First-principles data

Formula & Symmetry & Method & Remark & Result \\
\hline
NiLiF3 & Pm-3m & GGA-PBEsol & doubtful & density 3.552 g/cm³; mean distance to the nearest neighbour 2.088 Å; lattice constant a 3.856 Å; mean distance from the Li site to its 12 nearest neighbours 2.727 Å \\
HfZrSi2O8 & I-4m2 & GGA-PBEsol & - & density 5.795 g/cm³; mean distance to the nearest neighbour 1.713 Å; lattice constant a 6.600 Å; lattice constant c 5.972 Å; mean distance from the Zr site to its 8 nearest neighbours 2.195 Å \\
Pb2ZrSnO6 & Fm-3m & r²SCAN & - & density 8.579 g/cm³; mean distance to the nearest neighbour 2.218 Å; lattice constant a 8.231 Å; mean distance from the Sn site to its 6 nearest neighbours 2.041 Å \\
Ag2TiWS6 & R3 & GGA-PBE & - & density 5.347 g/cm³; mean distance to the nearest neighbour 2.327 Å; lattice constant a 6.362 Å; lattice constant c 17.00 Å; mean distance from the Ti site to its 6 nearest neighbours 2.509 Å \\
Pb2AsVO6 & Pmm2 & GGA-PBEsol & - & density 7.719 g/cm³; mean distance to the nearest neighbour 1.939 Å; lattice constant a 3.869 Å; lattice constant b 7.723 Å; lattice constant c 4.581 Å; mean distance from the V site to its 5 nearest neighbours 1.871 Å \\
GeSb2Se4 & R3m & r2SCAN+rVV10 & - & density 5.784 g/cm³; mean distance to the nearest neighbour 2.766 Å; lattice constant a 3.985 Å; lattice constant c 39.58 Å; mean distance from the Se site to its first shell of neighbours 2.892 Å \\
SiSn & Imm2 & GGA-PBE & - & density 4.388 g/cm³; mean distance to the nearest neighbour 2.568 Å; lattice constant a 4.246 Å; lattice constant b 4.297 Å; lattice constant c 18.27 Å; mean distance from the Sn site to its 4 nearest neighbours 2.683 Å \\
SrSn3 & Pm-3m & GGA-PBEsol & - & density 6.744 g/cm³; mean distance to the nearest neighbour 3.381 Å; lattice constant a 4.781 Å; mean distance from the Sr site to its 12 nearest neighbours 3.381 Å \\